First-principles data

According to r2SCAN-L, ZnPdPtHf (space group I-4m2) (remark: doubtful: it includes the strain energy of another functional's geometry) has a heat of formation of -0.79 eV per atom. At the r2SCAN level, Cu3Ni (space group Pm-3m) shows a heat of formation of 0.03 eV per atom. At the PET-MAD-S 1.6 (machine-learned potential) level, IrPt5 (space group C2/m) shows a heat of formation of 0.04 eV per atom. According to rMS-RPBEl, TaW2Si6 (space group Fmmm) (remark: doubtful: it includes the strain energy of another functional's geometry) has a heat of formation of -0.34 eV per atom. At the PET-OMat-S+D3(BJ) (machine-learned potential) level, SnSi7C8 (space group R3m) shows a heat of formation of -0.10 eV per atom. At the HSE06 level, Al2Ga3N4As (space group R3m) shows a heat of formation of -0.67 eV per atom. At the r2SCAN level, RbKPdBr3Cl (space group Pm) shows a heat of formation of -1.50 eV per atom. According to LDA, Nb4Si3GeSe4 (space group I-42m) (remark: doubtful: it includes the strain energy of another functional's geometry) has a heat of formation of -0.68 eV per atom. According to LDA, Sc2Ru3Ir (space group R-3m) (remark: doubtful: it includes the strain energy of another functional's geometry) has a heat of formation of -0.45 eV per atom. At the PET-OMat-S (machine-learned potential) level, SrPt2In2 (space group I4/mmm) shows a heat of formation of -0.70 eV per atom. According to SCAN, Al2Co3Cd (space group P4/mmm) has a heat of formation of -0.28 eV per atom. At the HSE06 level, H4SnNBr3 (space group R3) shows a heat of formation of -0.69 eV per atom.